{"formula": "InGaP2", "sg": "R-3m", "case": "neutral In-on-P antisite (next to 1 P), 32-atom cell", "xc": "HSE06", "calculated occupied-unoccupied gap [eV]": 0.000}